rev-vdW-DF2 run on Ca3SnI8 (P3m1), -1% isotropic strain within the (0001) plane finished: energy relative to the unstrained cell = 0.866 meV/atom, mean in-plane stress, positive in tension = -0.341 GPa
GGA-PBE run on Cd2AlNbS6 (R3) finished: volume = 21.7 Å³ per atom
GGA-PBEsol run on MnFeCo (P3m1), +2.4% uniaxial strain along [11-20] (remark: doubtful) finished: lattice constant a = 2.421 Å, lattice constant c = 5.937 Å, density = 9.209 g/cm³, mean distance to the nearest neighbour = 2.406 Å, shortest distance from Fe to its first shell of neighbours = 2.398 Å, longest distance from Fe to its first shell of neighbours = 2.478 Å
GGA-PBEsol run on γ-triphosphorus pentanitride, ε_[001] = -1.2%, uniaxial finished: static dielectric constant = 10.4 [lab value: P3N5 (amorphous): static permittivity 4.4 (film, 298 K, plasma-deposited, independent of frequency)]
MACE-MPA-0 (machine-learned potential) run on HgBa2CoO4 (P4/mmm) finished: volume = 18.8 Å³ per atom
MACE-MPA-0 (machine-learned potential) run on BaSrSb (Imm2) (remark: without LO-TO splitting) finished: highest zone-center phonon frequency = 109 cm⁻¹
LAK run on alpha-cristobalite silica (remark: doubtful: it includes the strain energy of another functional's geometry) finished: energy relative to the P213 structure = -4.60 meV/atom
DFT-LDA run on In4Se3S (P3m1) (remark: doubtful: it includes the strain energy of another functional's geometry) finished: formation energy = -0.50 eV per atom
GGA-PBEsol run on NaInClI (P4/mmm) finished: calculated smallest direct gap = 0.759 eV
MACE-MPA-0 (machine-learned potential) run on InAlO3 (Imma) finished: shear modulus (Hill average) = 93.54 GPa, Young's modulus (Hill average) = 238.9 GPa, Poisson's ratio (Hill average) = 0.277, longitudinal speed of sound in a polycrystal = 7.039 km/s, transverse speed of sound in a polycrystal = 3.908 km/s, elastic Debye temperature = 595.8 K
GGA-PBE run on ScInN2 (P3m1), +3.6% isotropic strain within the (0001) plane finished: strain normal to the (0001) plane = -5.467 %
HSE06@PBE run on KNaTaNbO6 (Pmmm) finished: calculated smallest direct gap = 3.692 eV